First-principles data

With DD-PBE0 on HSE06 geometries, we obtain for the V_N-Ca_Ga associate in hexagonal gallium nitride (charge +1, spin 1/2, about Cs symmetry, nucleus: Ga with 4 N at 1.93 to 1.99 Å, 3.04 Å from the atom with the most spin, mean of 2 alike) (remark: rough, as it's sensitive to the k-mesh; the isotropic part lacks core polarization) a gallium-69 contact hyperfine constant of 31.5 MHz and a dipolar hyperfine coupling T(⁶⁹Ga) (A∥ = A_iso + 2T) of 1.77 MHz.